{"compound": "MgNi2Ga(110)", "space_group": "P4/mmm, No. 123", "system": "4.1 Å film", "method": "HISS+SOC", "work function [eV]": 4.29}
{"compound": "cobalt monoselenide (CoSe)", "space_group": "R-3m, No. 166", "system": "2D sheet, 1 layer", "method": "HSE06 hybrid DFT", "work function [eV]": 4.56}
{"compound": "PtNi2Al3(10-10)", "space_group": "P-3m1, No. 164", "system": "3.6 Å film", "method": "GGA-PBEsol", "work function [eV]": 4.33}
{"compound": "Nb3Mo2Ru", "system": "(010) film, about 14 Å thick ({110} on the underlying cubic axes), with Ag for the outermost Ru", "method": "HSE06 hybrid DFT", "work function [eV]": 4.48}
{"compound": "ZrTi2C3(110)", "space_group": "I4/mmm, No. 139", "system": "4.4 Å film", "method": "HSE06 hybrid DFT", "remark": "doubtful", "work function [eV]": 3.35}
{"compound": "NbCu2(10-10)", "space_group": "P6_3/mmc, No. 194", "system": "8.4 Å film", "method": "GGA-PBEsol", "work function [eV]": 4.22}
{"compound": "rhombohedral LaNiO3(11-20)", "system": "10.8 Å film", "method": "GGA-PBEsol", "work function [eV]": 5.49}
{"compound": "BaIrGa2(10-10)", "space_group": "R-3m, No. 166", "system": "12.3 Å film", "method": "HISS", "work function [eV]": 3.20}
{"compound": "CrWCN(11-20)", "space_group": "P3m1, No. 156", "system": "4.2 Å film", "method": "optB86b-vdW", "work function [eV]": 4.66}
{"compound": "BaCa2Mg2In2(11-20)", "space_group": "R-3m, No. 166", "system": "12.7 Å film", "method": "r2SCAN+D4", "work function [eV]": 3.37}
{"compound": "MoRuGe", "system": "(11-20) thin film, about 8 Å thick (on the ordered crystal's own axes), with Pd for the outermost Ru", "method": "GGA-PBEsol", "work function [eV]": 4.81}
{"compound": "MgIr2Sn2", "system": "(10-10) thin film, about 12 Å thick (on the ordered crystal's own axes), with Pt for the outermost Ir", "method": "optB86b-vdW", "work function [eV]": 4.77}
{"compound": "NdCu2In", "space_group": "Fm-3m", "system": "(110) surface, 4.7 Å film", "method": "GGA-PBEsol", "work function [eV]": 2.80}
{"compound": "ordered ScSe0.5S0.5(11-20)", "space_group": "R3m, No. 160", "system": "10.9 Å film", "method": "r2SCAN meta-GGA", "work function [eV]": 3.18}
{"compound": "Pd3Ni7(100)", "space_group": "C2/m, No. 12", "system": "19.1 Å film", "method": "GGA-PBEsol", "work function [eV]": 4.67}
{"compound": "L12 TaIr3(311)", "system": "4.7 Å film", "method": "MS-PBEl", "work function [eV]": 4.81}
{"compound": "Mg3La4Y(110)", "space_group": "P4/mmm, No. 123", "system": "8.2 Å film", "method": "HSE06 hybrid DFT", "work function [eV]": 3.03}
{"compound": "cobalt phosphosulphide (CoPS)", "space_group": "P2_1/c, No. 14", "system": "(010) slab, 8.0 Å film", "method": "GGA-PBEsol", "work function [eV]": 4.97}
{"compound": "Nb4SnC2S", "space_group": "P-6m2", "system": "(11-20) surface, 8.1 Å film", "method": "GGA-PBEsol", "work function [eV]": 3.96}
{"compound": "Ti2RuAu(110)", "space_group": "P4/mmm, No. 123", "system": "8.6 Å film", "method": "BEEF-vdW", "work function [eV]": 4.46}
{"compound": "Zr3MoAl2N2", "space_group": "P3m1", "system": "(11-20) surface, 6.4 Å film", "method": "r2SCAN meta-GGA", "work function [eV]": 3.13}
{"compound": "Zr2IrP(001)", "space_group": "P2_1/m, No. 11", "system": "7.1 Å film", "method": "BEEF-vdW", "work function [eV]": 2.82}
{"compound": "MgSc2Pd4Sn(11-20)", "space_group": "R-3m, No. 166", "system": "4.6 Å film", "method": "GGA-PBEsol", "work function [eV]": 3.80}
{"compound": "ScHfCuGa(110)", "space_group": "F-43m, No. 216", "system": "6.9 Å film", "method": "r2SCAN meta-GGA", "work function [eV]": 3.99}